At the r2SCAN+rVV10 level, SnSeCNF (#62) shows a formation energy of -0.59 eV per atom.
At the DFT-r2SCAN level, SnGe7 (P-4m2) shows a lattice constant a of 4.096 Å and a lattice constant c of 11.58 Å.
According to DFT-PBEsol, Ni4Cu5 (#139) (remark: without LO-TO splitting) has a highest zone-center phonon frequency of 267 cm⁻¹.
According to DFT-HSE06, ordered Zr0.5Ti0.5F3 (#166) has a largest spin moment on one atom of 1.387 μB.
According to DFT-PBEsol, a (10-10)-oriented Ca3AgGa3Sn2 surface (#189) (18.8 Å thin film) has a work function of 3.23 eV.
At the vdW-DF2 level, a (11-20)-oriented Y3Bi2S surface (#164) (8.4 Å thin film) (remark: doubtful: it includes the strain energy of another functional's geometry) shows a surface energy of 0.76 J/m².
According to DFT (LDA), a neutral Ga monovacancy in In2GaSe3 (#12) (calculated in a cell of 36 atoms) has a theoretical widest gap near the Fermi level of 0.429 eV and a theoretical gap between filled and empty levels of 0.059 eV.
At the DFT (LDA) level, a (010)-oriented In2SnTeO8 surface (#65) (3.5 Å thin film) shows an ionization potential of 6.83 eV.
According to DFT-PBEsol, a neutral S monovacancy in Cs2Au2SnS4 (#70) (36-atom supercell, elemental reference states) (remark: doubtful: it relaxed to a cell whose proportions differ from the given one's by over 8%) has a formation energy of 1.41 eV.
At the DFT-r2SCAN level, a neutral Se monovacancy (next to 2 Hf and 1 Ta) in a sheet of ordered Hf0.5Zr0.5TaSe4 (calculated in a cell of 36 atoms) shows a height between the outermost atoms of 3.505 Å, a mean outward shift of the defect site's first shell of neighbours of 0.386 Å and a largest shift of a host atom of 0.423 Å.
At the DFT-PBEsol level, a (110)-oriented TiMn2Sb surface (#225) (6.4 Å thin film) (remark: doubtful) shows a density of states within about 0.2 eV of the Fermi level of 0.840 states/eV per atom, a spin polarisation near the Fermi level of -40.17 % and a largest spin moment on one atom of 2.413 μB.
According to DFT-PBEsol, Mg incorporated on the Cu sublattice in Sr2CuZn2Sb3 (#194) (site fraction 1/6) has a substitution energy of 0.44 eV.